DFT results

Q: What does HISS give for an atomically thin sheet of Mo2SSe2Te (remark: doubtful)?
A: The VBM depth below vacuum is 6.0 eV.

Q: What does WC give for the (010) GaAlS2Se surface (Cm, monoclinic) (9.3-Å-thick slab) (remark: doubtful: the cells may differ in a second way, such as a distortion that only some of them made, so their differences needn't come from the stated change)?
A: The VBM depth below vacuum is 5.9 eV.

Task: estimate the TASK result for the (001) ordered Ga0.2Al0.8N surface (Immm, orthorhombic) (7.2-Å-thick slab).
Answer: VBM depth below vacuum 4.3 eV

Task: estimate the r²SCAN+D3(BJ)-ATM result for the (100) BeZnGe2As4 surface (I-4, tetragonal) (11.0-Å-thick slab).
Answer: VBM depth below vacuum 5.3 eV

Task: estimate the HSE03 result for the (10-11) SrAs2O6 surface (P63/mcm, hexagonal) (3.9-Å-thick slab).
Answer: VBM depth below vacuum 8.8 eV

Task: estimate the HSE12 result for the (11-20) surface of CaZnGe (P63/mmc) (8.5 Å film).
Answer: VBM depth below vacuum 3.8 eV

Q: What does HSE06@PBE give for an atomically thin sheet of B2NAs (C2, monoclinic) (N = 2 layers)?
A: The VBM depth below vacuum is 5.8 eV.

Task: estimate the MGGAC result for the (100) CsAlTe2 surface (I4/mcm, tetragonal) (4.5-Å-thick slab).
Answer: VBM depth below vacuum 5.5 eV